[DD-PBE0 on HSE06 geometries] monoclinic HfO2 (P21/c), Nb on Hf's site next to Sn on Hf's site, charge 0, spin 1/2, about C1 symmetry, nucleus: Nb with 7 O at 1.98 to 2.27 Å, part of the defect and with the most spin (remark: transition-metal guests' couplings missed their lab check; the orbital term is left out, and may be large): axial ⁹³Nb hyperfine coupling b (A∥ = a + 2b) = 109 MHz